We ran r2SCAN on Ni2 Rh5 Ru1 (I4/mmm, #139) and found that its principal EFG component V_zz at the Ni site is 0.40 ×10²¹ V/m², its asymmetry parameter of the electric field gradient at Ni is 0.32, its magnitude of C_Q(Ni) is 1.58 MHz, its highest NQR transition frequency for Ni is 0.805 MHz, its principal EFG component V_zz at the Ru site is 0.63 ×10²¹ V/m² and its asymmetry parameter of the electric field gradient at Ru is 0.00.
When Rb4TlCu3F12 (Im-3m) is calculated with r²SCAN+U, the principal EFG component V_zz at the Rb site is 4.61 ×10²¹ V/m², the asymmetry parameter of the electric field gradient at Rb is 0.00, the magnitude of C_Q(Rb) is 14.9 MHz, the highest NQR transition frequency for Rb is 7.43 MHz, the principal EFG component V_zz at the Tl site is 0.00 ×10²¹ V/m² and the principal EFG component V_zz at the Cu site is 29.0 ×10²¹ V/m².